Crystal, System, Theory, Remark, Result
transition state of the gas-phase protolysis Hf(N(CH3)2)4 + CH3CH(CH3)OH → Hf(CH3CH(CH3)O)(N(CH3)2)3 + HN(CH3)2, singlet-state reaction, ωB97X-D3(BJ), -, magnitude of the imaginary frequency 342 cm-1; total Hirshfeld charge on the first reactant's atoms -0.06 e
first transition state in the aqueous cleavage of the Zr-N bond of Zr(OH)3-NH2 (a cluster model of the oxidised surface of a nitride of Zr) by F⁻, "3 further explicit waters, etchant at 1 mol/L, a path on which the metal first binds the new group; at this point: Zr-F forms", B3LYP-D4/C-PCM, -, magnitude of the imaginary frequency 92 cm-1; angle between the forming bond and the bond to the leaving group 65 degrees
Ta(OH)2Br3 + H2O → Ta(OH)3Br2 + HBr protolysis transition state in the gas phase, "singlet pathway, elementary step 2 of 2", ωB97X-D3(BJ), -, magnitude of the imaginary frequency 400 cm-1; total Hirshfeld charge on the first reactant's atoms -0.07 e
transition state of the gas-phase ligand exchange MoO2(acac)2 + SiH3N(CH3)2 → MoO2(N(CH3)2)(acac) + SiH3OC(CH3)(CHC(CH3)(O)), "singlet path, step 1 of 2; acac: acetylacetonate", ωB97X-D3(BJ), -, magnitude of the imaginary frequency 81 cm-1; total Hirshfeld charge on the first reactant's atoms 0.00 e
the transition state of the gas-phase insertion SiF4 + SiF2 → SiF3SiF3, singlet path, ωB97X-D3(BJ), -, magnitude of the imaginary frequency 216 cm-1; total Hirshfeld charge on the first reactant's atoms -0.10 e
transition state of the gas-phase reaction HfCp2Cl2 + cyclo[CH2SiH2CH2SiH2] → Hf(CH2SiH2CH2SiH2Cl)Cp2Cl, singlet path; second reactant: a molecular model of a carbosilane ring of two Si; surface modeled: a low-k organosilicate, ωB97X-D3(BJ), "another of the model's groups binds in the highest saddle, which may lie too low", magnitude of the imaginary frequency 89 cm-1; Hf-Si distance (additional bond between the two reactants) 3.22 Å; Hf-Si Mayer bond order (additional bond between the two reactants) 0.23; Hf-H distance (additional bond between the two reactants) 1.88 Å; Hf-H Mayer bond order (additional bond between the two reactants) 0.41
transition state of the gas-phase protolysis Ir(cod)Cp + CH3OH → Ir(CH3O)(cod) + CpH, "singlet path; cod: 1,5-cyclooctadiene", ωB97X-D3(BJ), -, magnitude of the imaginary frequency 863 cm-1; total Hirshfeld charge on the first reactant's atoms 0.05 e
"first saddle point for Ti-N bond cleavage in Ti(OH)3-NHTi(OH)3, a cluster model of an oxidised titanium nitride surface, by H3PO4 in water", "3 further explicit waters, etchant at 1 mol/L, a path on which the metal first binds the new group; at this point: Ti-O forms", B3LYP-D4/C-PCM, -, magnitude of the imaginary frequency 64 cm-1; Ti-O distance (forming bond) 2.793 Å; angle between the forming bond and the bond to the leaving group 85 degrees
the transition state of the gas-phase abstraction Sc(Me-amd)Cp2 + H → Sc(CH3NC(CH3)NCH2)Cp2 + H2, "doublet path; Me-amd: N,N'-dimethylacetamidinate", ωB97X-D3(BJ), -, magnitude of the imaginary frequency 1074 cm-1; total Hirshfeld charge on the first reactant's atoms 0.06 e; net spin population on the first reactant's atoms 0.46
transition state of the gas-phase ligand exchange TaCp(CO)4 + AlCl3 → TaCl(CO)4 + AlCpCl2, "singlet pathway, elementary step 1 of 2", ωB97X-D3(BJ), -, magnitude of the imaginary frequency 115 cm-1; total Hirshfeld charge on the first reactant's atoms 0.24 e
"first transition state in the aqueous cleavage of the Sn-O bond of Sn(OH)3-OZn(OH)(H2O)2 (a cluster model of an oxide of In, Ga, Zn or Sn, such as IGZO or ITO) by HCl", "3 further explicit waters, etchant at 1 mol/L, its parts already together, a path on which the metal first binds the new group; at this point: Sn-Cl forms", B3LYP-D4/C-PCM, -, magnitude of the imaginary frequency 38 cm-1
the transition state of the gas-phase protolysis SnCl4 + H2O2 → Sn(OOH)Cl3 + HCl, singlet path, ωB97X-D3(BJ), -, magnitude of the imaginary frequency 553 cm-1; total Hirshfeld charge on the first reactant's atoms -0.03 e